* Zr4SnC2Sb (space group P-6m2), (11-20) surface, 8.4 Å film: DFT (LDA) calculated band gap 0.00 eV
* orthorhombic SrPtH₄(001) surface (space group Immm), 3.5 Å film: hybrid DFT (HSE06) EA 3.79 eV
* CoNiAs (space group F-43m): HSE03 average DOS within approximately ±0.2 eV of the Fermi level 0.453 states/eV per atom, mean Fermi speed 4.012 10⁵ m/s
* CdHg3SeTe3 (space group Amm2), Bi substituting for Hg (next to 1 Se and 3 Te), 1 in 12: MS1 calculated HOMO-LUMO energy gap ΔEHL 0.000 eV
* monoclinic ordered MoS₁.₇₅Te₀.₂₅ (space group Cm), V_S⁰ defect (site 6 of 7), 24-atom cell, from the pure elements: HSE06+D3(BJ) (remark: doubtful: it includes the strain energy of another functional's geometry) formation energy 3.69 eV
* monoclinic Y₄Co₄Ga(010) surface (space group C2/m), 4.0 Å film: DFT (r2SCAN) E_vac − EF 3.00 eV
* tetragonal Sr₃MgCd₃La (space group I4/mmm): OFR2 (remark: doubtful: it includes the strain energy of another functional's geometry) E_form -0.25 eV per atom
* tetragonal ditungsten boride (space group I4/mcm), As_W defect, 1 in 16: DFT (LDA) average DOS within approximately ±0.4 eV of the Fermi level 0.508 states/eV per atom
* monoclinic In₅S₇(110) surface (space group C2/m), 10.8 Å film: MS-B86bl E_vac − EF 5.23 eV
* tetragonal Zr₂CrZn(110) surface (space group P4/mmm), 11.5 Å film: DFT (LDA) (remark: doubtful: it includes the strain energy of another functional's geometry) specific surface energy 2.26 J/m^2
* rhombohedral RhCu₅(10-10) surface (space group R32), 5.1 Å film: r2SCAN+SOC (remark: doubtful: it includes the strain energy of another functional's geometry) specific surface energy 1.94 J/m^2
* tetragonal ScRh₂Si₂(100) surface (space group I4/mmm), 5.9 Å film: MGGAC average DOS within approximately ±0.2 eV of the Fermi level 0.463 states/eV per atom
* orthorhombic AlSn₄ (space group Ccce): DFT-PBEsol volume 25.5 Å³ per atom
* BaRuPtO6 (space group P312), neutral Cu interstitial, 27-atom cell: DFT (r2SCAN) average DOS within approximately ±0.4 eV of the Fermi level 0.223 states/eV per atom, spin polarization ratio near the Fermi energy 47.31 %, total spin magnetic moment of the cell 9 Bohr magnetons, maximum atom-resolved spin moment 1.535 Bohr magnetons
* orthorhombic Zn₃NiO₄ (space group Cmmm): MACE-MPA-0 (machine-learned potential) (remark: not the ground state) bulk modulus B0 191 GPa
* MnCoSn4 (space group I422): DFT-PBEsol volume 18.3 Å³ per atom